DFT results

formula, space group, system, theory, remark, result
Sc6PtSe2, P-62m, "neutral Se_{i} defect, 27-atom cell, from the pure elements", optB88-vdW, doubtful: it includes the strain energy of another functional's geometry, defect formation energy 0.00 eV
Y2BiO2, I4/mmm, "Cd substituting for Y, 10% Cd", PBEsol, -, DOS near EF (about ±0.4 eV) 0.141 states/eV per atom
Sr2Cu2SSeF2, P4mm, "Mn_{Cu} defect, 1 in 8", r2SCAN, -, a-axis lattice constant 4.005 Å; c-axis lattice parameter 8.782 Å; ⟨d⟩ from the doped site to its 8 NNs 2.675 Å; relative change in mean atomic volume 0.864 %
N2S3Cl2, P21, "nanosheet, 1 layer", LDA, doubtful, ionization potential 6.23 eV
SnGeSTe, Pm, -, HLE16, -, calculated HOMO-LUMO gap 0.000 eV
ScZn2Ga, P4/mmm, "neutral V_{Ga} defect, 32-atom cell", LDA, -, DOS near EF (about ±0.4 eV) 0.567 states/eV per atom
BaBiBO4, C2/m, "neutral V_{Bi} defect, 42-atom cell", HSE06, -, calculated largest energy gap near the Fermi level 1.819 eV; calculated HOMO-LUMO gap 1.616 eV; total magnetization of the cell 1 μ_B; maximum spin magnetic moment on a single atom 0.432 μ_B
Gd6AsO8, P3, middle pair, PET-OMat-S (machine-learned potential), "doubtful: the cells may differ in a second way, such as a distortion that only some of them made, so their differences needn't come from the stated change", pair binding energy (negative = bound) -2.917 eV